Simulation summary

With r2SCAN+rVV10, we obtain for an α-In2Se3-type monolayer of Al2S2Se (S-Al-S-Al-Se from the bottom) (the polar form is the one with its fourfold metal below, uniform polarization reversal at fixed lattice, starting with the fourfold metal below and sixfold above, s is the path length over all atoms) (remark: not checked against measurements) a zX,mid − (zM1 + zM2)/2 at s = 0.33 Å of 0.33 Å, a zX,mid − (zM1 + zM2)/2 at s = 0.66 Å of 0.30 Å, a zX,mid − (zM1 + zM2)/2 at s = 1 Å of 0.27 Å, a zX,mid − (zM1 + zM2)/2 at s = 1.34 Å of 0.21 Å, a zX,mid − (zM1 + zM2)/2 at s = 1.67 Å of 0.15 Å and a zX,mid − (zM1 + zM2)/2 at s = 2.02 Å of 0.07 Å.